Calculated properties

crystal, space group, system, functional, remark, result, measured
germanium(II) selenide, -, sheet, DFT-PBE, -, electron affinity 3.38 eV, -
(0 1 0)-oriented NbW3 surface, Cmmm, 4.5 Å film, DFT-PBEsol, -, work function 4.64 eV, -
In4Al4P4Sb3As, R3m, -, DFT-PBE, -, formation energy -0.26 eV per atom, -
(0 1 0)-oriented PtCu2 surface, P21/m, 4.1 Å film, DFT-r2SCAN, -, density of states within about 0.2 eV of the Fermi level 0.646 states/eV per atom, -
Fe4Co, C2/m, "(100) surface, 10.4 Å film", DFT-PBEsol, doubtful, density of states within about 0.2 eV of the Fermi level 1.881 states/eV per atom, -
(0 0 1)-oriented pyrite-type osmium(IV) sulfide surface, -, 5.7 Å film, DFT (LDA), doubtful: it includes the strain energy of another functional's geometry, surface energy 1.81 J/m², -
ordered ReSi0.5Ge0.5, P21, -, DFT-PBE, -, lattice constant a 4.863 Å; lattice constant b 4.866 Å; lattice constant c 4.875 Å; density 13.62 g/cm³; mean distance to the nearest neighbour 2.441 Å; β of the conventional cell 90.88 °, -
ZrSiO4, I41/amd, -, DFT-PBEsol, doubtful, lattice constant a 6.616 Å, "a = 6.604, c = 5.979 Å (zircon, 298 K, X-ray diffraction)"
(1 0 0)-oriented YSc2InN4 surface, I-4m2, 7.0 Å film, DFT-PBE, -, calculated smallest direct gap 0.773 eV, -
CuRh2Se4, I41/amd, "Bi substituting for Se, 1 in 16", r²SCAN+SOC, doubtful: it includes the strain energy of another functional's geometry, substitution energy 0.94 eV, -
GeCrTe3, R-3, "sheet, 1 layer", WC, -, magnetic moment 0.60 μB per atom, -
(0 0 1)-oriented Ti2NbN3 surface, Immm, 18.3 Å film, DFT-PBE, -, density of states within about 0.2 eV of the Fermi level 0.445 states/eV per atom, -
(1 0 0)-oriented ordered Zr0.5Hf0.5O2 surface, I-4m2, 8.1 Å film, DFT-PBEsol, doubtful: it includes the strain energy of another functional's geometry, surface energy 1.02 J/m², -
BiSb3Se3Te3, Cm, "neutral Se vacancy (next to 3 Sb), 30-atom cell, from the pure elements", DFT (LDA), doubtful: it includes the strain energy of another functional's geometry, formation energy 1.98 eV, -
cubic diamond (carbon), -, "substitutional boron (BC), 1 in 32", SCAN, -, calculated widest gap near the Fermi level 4.380 eV; calculated gap between filled and empty levels 0.000 eV, "undoped C (diamond II, Fd-3m): band gap 5.47 eV"
(0001)-oriented alpha-quartz germanium(IV) oxide surface, P3221, 11.4 Å film, DFT-PBE, -, ionization energy 8.32 eV, -